Computed values

Crystal & System & Functional & Remark & Result \\
\hline
amorphous InGaZnO4 of low density (4.75 g/cm³) & Zn atom (bonded to 4 O; 3.41 Å from the defect) at an O vacancy (charge 0; the missing O was bonded to 2 In and 1 Ga; nearest metals Ga at 1.9 Å, In at 1.9 Å, In at 2.4 Å, Zn at 3.3 Å and Zn at 3.4 Å) & DFT-r2SCAN & such values missed their lab check; a learned potential made the glass; the structure isn't a minimum in HSE06 & nuclear quadrupole coupling constant C_Q of ⁶⁷Zn 20.1 MHz; quadrupolar asymmetry parameter η$_Q$ 0.69 \\
amorphous InGaZnO_x (In/Ga/Zn molar ratio 1/4/1) & Zn atom (with a share of the trapped electrons; neighbours O at 1.94, 1.97 and 2.19 Å; nearest metal Ga at 2.37 Å; 2.88 Å from the defect) at interstitial H (charge -1; as a hydroxyl; nearest metals Ga at 2.4 Å, Ga at 2.4 Å, Ga at 2.4 Å, Ga at 2.5 Å and Ga at 2.8 Å) & DFT-r2SCAN & such values missed their lab check; a learned potential made the glass; it may ionize in a larger cell; metals trap two of the electrons, and in HSE06 such forms are almost never as stable as charge +1 & nuclear quadrupole coupling constant C_Q of ⁶⁷Zn 20.1 MHz; quadrupolar asymmetry parameter η$_Q$ 0.48 \\
amorphous InGaZnO_x (In/Ga/Zn molar ratio 1/1/2) & Zn atom (bonded to 4 O at 1.84 to 2.26 Å), defect-free, quenched sample 2 & DFT-r2SCAN & such values missed their lab check; a learned potential made the glass & nuclear quadrupole coupling constant C_Q of ⁶⁷Zn -40.1 MHz; quadrupolar asymmetry parameter η$_Q$ 0.84 \\
amorphous InGaZnO_x (In/Ga/Zn molar ratio 1/1/4) & Zn atom (bonded to 4 O; 3.76 Å from the defect) at an O vacancy (charge 0; the missing O was bonded to 1 In, 1 Ga and 2 Zn; nearest metals Ga at 1.6 Å, Zn at 1.7 Å, In at 2.4 Å, Zn at 2.6 Å and Zn at 3.3 Å) & HSE06 on r2SCAN geometries & such values missed their lab check; a learned potential made the glass & nuclear quadrupole coupling constant C_Q of ⁶⁷Zn -18.6 MHz \\
amorphous indium-zinc oxide (1:3 In:Zn) & Zn atom (bonded to 4 O; 3.84 Å from the defect) at an O vacancy (charge 0; the missing O was bonded to 2 In and 2 Zn; nearest metals Zn at 1.5 Å, In at 1.9 Å, In at 2.4 Å, Zn at 2.6 Å and Zn at 3.0 Å) & HSE06 on r2SCAN geometries & such values missed their lab check; a learned potential made the glass; it may ionize in a larger cell; includes a lasting rearrangement of the glass & nuclear quadrupole coupling constant C_Q of ⁶⁷Zn 20.0 MHz \\
amorphous InGaZnO_x (In/Ga/Zn molar ratio 2/3/1) & Zn atom (bonded to 4 O; 2.80 Å from the defect) at interstitial H (charge +1; as a hydroxyl; nearest metals Ga at 2.4 Å, Ga at 2.7 Å, In at 2.7 Å, Zn at 2.8 Å and Ga at 2.9 Å) & HSE06 on r2SCAN geometries & such values missed their lab check; a learned potential made the glass & nuclear quadrupole coupling constant C_Q of ⁶⁷Zn -24.3 MHz \\
amorphous In-Ga-Zn oxide (In:Ga:Zn = 1:3:6) & Zn atom (bonded to 4 O; 3.79 Å from the defect) at interstitial H (charge -1; as a hydroxyl; nearest metals Zn at 2.3 Å, Zn at 2.4 Å, Ga at 2.4 Å, Zn at 2.7 Å and Zn at 2.9 Å) & DFT-r2SCAN & such values missed their lab check; a learned potential made the glass; metals trap two of the electrons, and in HSE06 such forms are almost never as stable as charge +1 & nuclear quadrupole coupling constant C_Q of ⁶⁷Zn 23.6 MHz; quadrupolar asymmetry parameter η$_Q$ 0.16 \\
amorphous indium-zinc oxide (1:1 In:Zn) & Zn atom (bonded to 4 O; 3.13 Å from the defect) at an O vacancy (charge 0; the missing O was bonded to 4 In; nearest metals In at 1.7 Å, In at 2.2 Å, In at 2.3 Å, In at 2.6 Å and Zn at 3.1 Å) & DFT-r2SCAN & such values missed their lab check; a learned potential made the glass; includes a lasting rearrangement of the glass & nuclear quadrupole coupling constant C_Q of ⁶⁷Zn 15.8 MHz; quadrupolar asymmetry parameter η$_Q$ 0.16 \\
amorphous InGaZnO_x (In/Ga/Zn molar ratio 3/1/2) & Zn atom (bonded to 5 O at 1.93 to 2.44 Å), defect-free, quenched sample 3 & r2SCAN with semicore states & such values missed their lab check; a learned potential made the glass & nuclear quadrupole coupling constant C_Q of ⁶⁷Zn -21.0 MHz \\
amorphous gallium-zinc oxide (1:1 Ga:Zn) & Zn atom (bonded to 4 O at 1.90 to 2.22 Å), defect-free, quenched sample 2 & HSE06 on r2SCAN geometries & such values missed their lab check; a learned potential made the glass; the sign means little, as η is near 1 & nuclear quadrupole coupling constant C_Q of ⁶⁷Zn -29.8 MHz \\
amorphous In-Ga-Zn oxide (In:Ga:Zn = 2:1:2) & Zn atom (bonded to 4 O; to 5 O without the defect; 2.74 Å from the defect) at interstitial H (charge -1; as a hydroxyl; nearest metals Zn at 2.4 Å, In at 2.5 Å, Zn at 2.7 Å, Zn at 2.7 Å and In at 2.9 Å) & LAK on r2SCAN geometries & such values missed their lab check; a learned potential made the glass; metals trap two of the electrons, and in HSE06 such forms are almost never as stable as charge +1; includes a lasting rearrangement of the glass & nuclear quadrupole coupling constant C_Q of ⁶⁷Zn 24.3 MHz \\
amorphous InGaZnO_x (In/Ga/Zn molar ratio 2/1/1) & Zn atom (bonded to 5 O; to 4 O without the defect; 2.29 Å from the defect) at interstitial H (charge -1; as a hydroxyl; nearest metals Zn at 2.1 Å, Zn at 2.3 Å, Ga at 2.3 Å, In at 2.7 Å and In at 3.0 Å) & LAK on r2SCAN geometries & such values missed their lab check; a learned potential made the glass; it may ionize in a larger cell; metals trap two of the electrons, and in HSE06 such forms are almost never as stable as charge +1 & nuclear quadrupole coupling constant C_Q of ⁶⁷Zn 18.0 MHz \\
amorphous In-Ga-Zn oxide (In:Ga:Zn = 3:1:1) & Zn atom (neighbours O at 2.04, 2.08, 2.11 and 2.13 Å; H at 1.67 Å; nearest metal Zn at 2.92 Å; 1.67 Å from the defect) at interstitial H (charge -1; as H on metal; nearest metals Zn at 1.7 Å, In at 1.9 Å, In at 3.0 Å, In at 3.3 Å and Ga at 3.4 Å) & LAK on r2SCAN geometries & such values missed their lab check; a learned potential made the glass; usually not the lowest form at this charge & nuclear quadrupole coupling constant C_Q of ⁶⁷Zn 19.5 MHz; quadrupolar asymmetry parameter η$_Q$ 0.80 \\
amorphous InGaZnO_x (In/Ga/Zn molar ratio 1/2/1) & Zn atom (bonded to 5 O at 1.92 to 2.37 Å), defect-free, quenched sample 3 & LAK on r2SCAN geometries & such values missed their lab check; a learned potential made the glass & nuclear quadrupole coupling constant C_Q of ⁶⁷Zn -18.8 MHz \\
amorphous InGaZnO_x (In/Ga/Zn molar ratio 1/3/2) & Zn atom (bonded to 5 O at 1.93 to 2.16 Å), defect-free, quenched sample 2 & HSE06 on r2SCAN geometries & such values missed their lab check; a learned potential made the glass & nuclear quadrupole coupling constant C_Q of ⁶⁷Zn 9.1 MHz \\
amorphous gallium-zinc oxide (1:2 Ga:Zn) & Zn atom (bonded to 4 O; 3.55 Å from the defect) at an O vacancy (charge 0; the missing O was bonded to 1 Ga and 2 Zn; nearest metals Ga at 1.5 Å, Zn at 1.6 Å, Zn at 2.0 Å, Ga at 3.1 Å and Zn at 3.6 Å) & DFT-r2SCAN & such values missed their lab check; a learned potential made the glass & nuclear quadrupole coupling constant C_Q of ⁶⁷Zn -13.7 MHz; quadrupolar asymmetry parameter η$_Q$ 0.61 \\
amorphous InGaZnO_x (In/Ga/Zn molar ratio 4/2/3) & Zn atom (bonded to 4 O at 1.96 to 2.08 Å), defect-free, quenched sample 5 & HSE06 on r2SCAN geometries & such values missed their lab check; a learned potential made the glass & nuclear quadrupole coupling constant C_Q of ⁶⁷Zn -20.2 MHz \\